According to RPBE at r2SCAN's lattice, a H interstitial defect adjacent to a substitutional Be impurity at the Al site in zinc-blende aluminum arsenide (space group No. 216) (charge state 0, C_3v symmetry) has a bond length H-As (at the defect, 64-site cell, one k-point) of 1.552 Å and a bond length Be-H (at the defect, 64-site cell, one k-point) of 1.710 Å.

According to RPBE at r2SCAN's lattice, a H interstitial defect adjacent to an In-site vacancy in CuAu-I ordered In0.5Ga0.5As (alternating In and Ga (001) layers (actual alloy largely disordered), q = -1, point group Cs) has a bond length H-As (at the defect, 64-site cell, one k-point) of 1.538 Å.

According to DFT-r2SCAN, a H interstitial defect adjacent to As on the B site in cubic boron arsenide (space group No. 216) (charge state -1, C_3v symmetry) has a bond length H-As (at the defect, 64-site cell, one k-point) of 1.585 Å and a net spin moment of 0 μB.